First-principles data

r²SCAN run on W2IrN (P-6m2) finished: calculated band gap = 0.0 eV
HSE06 run on ZrSeS (P3̄m1) finished: calculated band gap = 1.0 eV; vs observed: band gap 1.46 eV (single crystal, n-type, approximate)
HSE06 run on Ge₅As₄ (C2/m) finished: calculated band gap = 2.0 eV
r²SCAN run on Pb₂Mo₃O₈ (R3m) finished: calculated band gap = 1.4 eV
HSE06 run on Hg₄P₂Se₃ (P222₁) finished: calculated band gap = 1.1 eV
HSE06 run on LuB₃C₃ (P6₃/mcm) finished: calculated band gap = 0.0 eV
HSE06+D3 run on ZnBe₃Te₄ (I4̄2m) finished: calculated band gap = 2.6 eV
r²SCAN run on KCu₂PaSe₄ (Cm) finished: calculated band gap = 0.7 eV
HSE06 run on Ti₅O(AsO₄)₆ (R3̄) finished: calculated band gap = 4.9 eV
HSEsol run on Ag₄Mg₈Ga₃SbSe₁₆ (P4̄m2) finished: calculated band gap = 1.2 eV
HSE06 run on Mg₄(SO₄)₃(SeO₄) (P4̄m2) finished: calculated band gap = 6.2 eV
r²SCAN run on Hf4GaBi2N2 (P63/mmc) finished: calculated band gap = 0.0 eV
HSE06 run on K12Hg2AsTe5 (R-3m) finished: calculated band gap = 1.8 eV
G0W0 with spin-orbit coupling run on MgHfI₃Cl₃ (R3) finished: calculated band gap = 3.8 eV
r²SCAN run on AlTiSbO₆ (P4₂nm) finished: calculated band gap = 2.1 eV
r²SCAN run on Pr₃AsO₆ (Cc) (remark: 4f levels left out) finished: calculated band gap = 3.4 eV